First-principles data

We ran r2SCAN+rVV10 on a zero-bias MIM junction of FE Hf0.5Zr0.5O2(001) (Pca2_1) with Mo(110) on both sides (8 cation planes thick, ordered alloy, at -2% biaxial strain, bcc Mo strained to fit the film, abrupt single-domain model, polarization counted from cubic fluorite, at the interface that the polarization points toward) (remark: not checked against measurements) and found that its areal density of Hf(film)–Mo(electrode) contacts is 14.5 per nm², its shortest contact distance between film Hf and electrode Mo atoms is 2.87 angstrom and its ⟨d⟩ of Hf(film)–Mo(electrode) contacts is 3.25 angstrom.